1. tetragonal MnFe2Pd4Ni5 (P4/mmm): PBEsol elastic constant C13 172.1 GPa, elastic constant C33 272.7 GPa, elastic constant C44 129.3 GPa, maximum local spin moment 3.292 μ_B, Poisson's ratio (Hill) 0.306
2. Pd2InGa (P4/mmm), (110) surface, 10.9 Å film: r2SCAN density of states within about 0.2 eV of the Fermi energy 0.330 states/eV per atom
3. tetragonal CrCo3 (I4/mmm): PBEsol (remark: doubtful) isotropic aggregate VP 6.842 km/s, vt (polycrystal) 4.022 km/s, Debye temperature from elastic constants 610.8 K
4. Sc2RuSn (P4/mmm), (110) surface, 4.5 Å film: r2SCAN surface energy per unit area 1.35 J/m²
5. monoclinic Nb2RuTe4 (110) (C2/m), d_slab = 3.5 Å: SevenNet-l3i5 (machine-learned potential) (remark: doubtful) surface energy per unit area 0.66 J/m²
6. orthorhombic Pd2Ni3PtSi4 (Amm2): PET-OMat-S (machine-learned potential) bulk elastic modulus 184 GPa
7. rhombohedral Ba8Pd3Cu (R-3m), neutral interstitial Pd, 24 atoms per supercell, pure elements as reference: PET-MAD-S 1.6 (machine-learned potential) formation energy -0.92 eV
8. tetragonal Ta5Cu4Ge4 (101) (I4/m), d_slab = 10.3 Å: r2SCAN surface energy per unit area 2.29 J/m²
9. rhombohedral Pd2Te3 (10-11) (R-3c), d_slab = 5.8 Å: HISS (remark: doubtful: it includes the strain energy of another functional's geometry) surface energy per unit area 0.43 J/m²
10. cubic Sc6Si2C (111) (Fm-3m), d_slab = 20.0 Å: HSE12s (remark: doubtful: it includes the strain energy of another functional's geometry) surface energy per unit area 1.13 J/m²
11. hexagonal ruthenium monoboride (P-6m2), Mg substituting for Ru, 1 in every 18 substituted: PBEsol density of states within about 0.4 eV of the Fermi energy 0.305 states/eV per atom
12. orthorhombic ZrFe12 (Immm): HISS maximum local spin moment 3.156 μ_B
13. trigonal InSnCrF6 (P3): r2SCAN+rVV10 (remark: doubtful) magnetic moment per atom 0.33 Bohr magnetons per atom
14. hexagonal YZrB4 (P6/mmm): r2SCAN a-axis lattice constant 3.219 angstrom, unit cell dimension c 7.450 angstrom
15. Sn4OF6 (P212121), (010) surface, 10.7 Å film: TASK IP 6.04 eV
16. monoclinic BaPdMnGa (Cm): TASK magnetic moment per atom 1.04 Bohr magnetons per atom
17. trigonal BaMnP2S8 (P-3): HSEsol average electron effective mass 1.32 m₀
18. In4Al2P2SbAs3 (Pm): r2SCAN theoretical band-gap energy 0.31 eV
19. orthorhombic copper germanate (Pmma), freestanding sheet, thickness 1 layer: LDA (remark: not the ground state) magnetic moment per atom 0.00 Bohr magnetons per atom
20. triclinic LiCN4H2O (P-1): HSE12 theoretical band-gap energy 5.99 eV
21. cubic NbNiSn (110) (F-43m), d_slab = 8.4 Å: optB86b-vdW theoretical band-gap energy 0.00 eV
22. triclinic HfCu8In3 (P1), neutral In on the Cu site (site 2 of 4), simulation box of 36 atoms: HSE06 density of states within about 0.4 eV of the Fermi energy 0.257 states/eV per atom
23. tetragonal Rh5Zn4Si (101) (P4/mmm), d_slab = 5.8 Å: r2SCAN surface energy per unit area 2.15 J/m²
24. Ni6MnFe5 (Cm): MEAM (force field) atomic volume 11.5 Å³ per atom
25. monoclinic ZrSnSe4 (P2/c), freestanding sheet, layer count 2: vdW-DF2 cleavage energy Ecl 0.25 J/m²
26. orthorhombic CoPt3Ni3 (010) (Imm2), d_slab = 5.4 Å: r2SCAN surface energy per unit area 2.23 J/m²
27. orthorhombic NaAu3Co4O8 (Imm2): PET-OMAD-S (machine-learned potential) maximum phonon frequency at Γ (simulation cell) 649.6 cm-1
28. monoclinic Au4Ag7Sb (C2/m), neutral Ag-site vacancy (site 3 of 4), simulation box of 36 atoms: HSE06 density of states within about 0.4 eV of the Fermi energy 0.225 states/eV per atom
29. tetragonal Ti4O5 (I4/m), Br substituting for O (4-fold site), 1 in every 20 substituted: r2SCAN+D3(BJ) density of states within about 0.4 eV of the Fermi energy 0.390 states/eV per atom
30. hexagonal Hf4SiN3 (P6_3/mmc), neutral Si on the N site (site 1 of 2), 64 atoms per supercell, pure elements as reference: OFR2 (remark: doubtful: it includes the strain energy of another functional's geometry) formation energy 5.66 eV
31. Hf2Ti2GeSi7 (C2), Al substituting for Ge, 1 in 4: HSE06 density of states within about 0.4 eV of the Fermi energy 0.276 states/eV per atom
32. La2RhCo3As4 (C222): HSE06 density of states within about 0.4 eV of the Fermi energy 0.374 states/eV per atom, electron spin polarization in an energy window around EF -5.30 %, maximum local spin moment 1.881 μ_B